Calculated properties

r2SCAN+rVV10 predicts that AbbA–BccB–CbbC–BccB-stacked 4L GaSe (stacking notation starts at the bottom, capitals mark anions) (remark: not checked against measurements) has a contribution of layer 1 from the bottom to the conduction band minimum of 20 %, a contribution of layer 2 from the bottom to the conduction band minimum of 32 %, a contribution of layer 3 from the bottom to the conduction band minimum of 30 % and a contribution of layer 4 from the bottom to the conduction band minimum of 18 %.